Na2Y2O(BO3)2 (P21/c) by DFT-r2SCAN -> hole band mass in a direction inclined at 12° to [001] 4.5 m_e, hole effective mass along the b axis 11 m_e, m* of holes at 12° from the normal to (100) 12 m_e
CoCsC₄O₄ (I4̄) by DFT-r2SCAN -> ab-plane hole mass 6.8 m_e, c-axis hole effective mass 9.3 m_e
IrAgI₄ (C2/m) by r²SCAN+rVV10 -> hole effective mass along the b axis 0.37 m_e, hole effective mass at 15 degrees from the direction perpendicular to the ab plane 0.99 m_e, m_h at 15° to [100] 1.9 m_e
CoSO₄ (P3₁21) by r²SCAN+U -> c-axis hole effective mass 21 m_e
Hg₂NaO₂Cl (P6₂22) by DFT-r2SCAN -> ab-plane hole mass 3.0 m_e, c-axis hole effective mass 4.2 m_e
PdK₂Te₂ (Immm) by r²SCAN+rVV10 -> hole effective mass along the b axis 0.22 m_e, a-axis hole mass m_h,a 1.5 m_e, c-axis hole effective mass 15 m_e
BaAsO₃ (P1) by DFT-r2SCAN -> hole effective mass at 7° from the b axis 1.5 m_e, m_h at 8° to [100] 22 m_e
Pb₂KRbF₆ (Amm2) by DFT-r2SCAN -> a-axis hole mass m_h,a 0.82 m_e, c-axis hole effective mass 1.0 m_e, hole effective mass along the b axis 1.1 m_e